Crystal  Space group  Case  Functional  Remark  Result
(112̄0)-oriented Na₂CdSTe surface  P3m1  4.6 Å film  MS-PBEl  -  calculated direct gap Eg,dir 2.413 eV
(100)-oriented V₅Ru₂ surface  C2/m  4.6 Å film  HISS  -  N(E) within ~0.2 eV of EF 0.724 states/eV per atom
LiBa2RuO6  Fm-3m  (110) surface, 5.6 Å film  optB88-vdW  -  net spin moment 0.10 Bohr magnetons per atom
Al2Te2S3  C2/m  -  rev-vdW-DF2  -  bulk modulus B 22 GPa
(101̄0)-oriented Ba₂NF surface  R3̄m  8.0 Å film  r²SCAN  -  E_vac − EF 1.75 eV
(001)-oriented Y₄Ge₂N surface  I4/mmm  7.5 Å film  r²SCAN  -  surface energy 0.93 J m⁻²
TiPtO₄  I4₁md  O-site F (F_O) (next to 2 Pt and 1 Ti), 1 in 24  HSE06  doubtful: it includes the strain energy of another functional's geometry  substitutional energy 0.31 eV
(010)-oriented Ba₂SrTaO₆ surface  C2/m  9.1 Å film  PBEsol  -  N(E) within ~0.2 eV of EF 1.010 states/eV per atom
Zr₅Te₆  P3̄m1  Zr-site Hf (Hf_Zr) (site 4 of 4), 1 in 15  PBEsol  -  N(E) within ~0.4 eV of EF 0.585 states/eV per atom
NbSe5  -  Br substituting for Se (next to 1 Nb and 2 Se) in a sheet, 1 in 30  r²SCAN-L  -  N(E) within ~0.4 eV of EF 0.351 states/eV per atom
(112̄0)-oriented Ti₄RuAlN₂ surface  P6̄m2  5.9 Å film  r²SCAN+SOC  -  N(E) within ~0.2 eV of EF 0.596 states/eV per atom
LaScPd₂  P4/mmm  -  r²SCAN  -  a 3.422 Å; unit cell dimension c 7.169 Å; calculated density 7.845 g cm⁻³; mean NN distance 2.929 Å; shortest interatomic contact 2.836 Å
Sr₄Ni₄Sn₂Si₅Ge  Cm  -  SevenNet-0 (machine-learned potential)  -  G_VRH 18.71 GPa; polycrystalline Young's modulus (Hill) 51.56 GPa; largest normal-mode wavenumber at the simulation cell's Brillouin-zone center 320.6 cm⁻¹; formation energy referenced to the Cm phases of Sr₂Ni₂SnSi₃ and Sr₂Ni₂SnGe₃ -5.431 meV per atom; Poisson's ratio (Voigt–Reuss–Hill average) 0.378; longitudinal sound speed in the polycrystalline material 4.239 km s⁻¹
NbMo₁₁Al₄  I4̄2m  neutral vacant Mo site (Va_Mo) (site 1 of 3), 32-atom cell  HSE06  -  N(E) within ~0.4 eV of EF 0.423 states/eV per atom
Ca₃Bi₂Sb  P3̄1m  neutral Ca on the Sb site (Ca_Sb), 36-atom cell  r²SCAN  -  mean radial shift ⟨Δr⟩ of the defect's first neighbours (negative if inward) 0.100 Å; largest displacement of a host atom 0.877 Å
(010)-oriented Sn₆SSe₅ surface  C2/m  6.3 Å film  PBEsol  -  E_vac − EF 4.29 eV
D022 niobium trialuminide  -  Al-site Rh (Rh_Al) (site 2 of 2), 1 in 27  r²SCAN  -  substitutional energy 0.23 eV
TiMo₂S₅Se  Cm  2D sheet, 1 layer  rVV10  doubtful  IP 6.04 eV
NbWGeSi₃  P4mm  neutral vacant Ge site (Va_Ge), 24-atom cell  LDA  -  N(E) within ~0.4 eV of EF 0.441 states/eV per atom
Au₃Ag₄  -  (001)-cut slab, about 12 Å thick, with Hg for the outermost Ag  r²SCAN  doubtful  E_vac − EF 4.42 eV
(110)-oriented MgZrN₂ surface  I4₁/amd  14.1 Å film  r²SCAN  -  surface energy 2.75 J m⁻²
(100)-oriented stannite copper iron tin sulfide surface  -  10.8 Å film  HSE03  not the ground state  max. atomic spin moment ms 3.561 μ_B
(100)-oriented Nb₄SiBi₂ surface  I4/mcm  10.5 Å film  PBEsol  -  calculated energy band gap 0.00 eV
(110)-oriented TiVCoAl surface  F4̄3m  8.4 Å film  r²SCAN+rVV10  doubtful  E_vac − EF 4.42 eV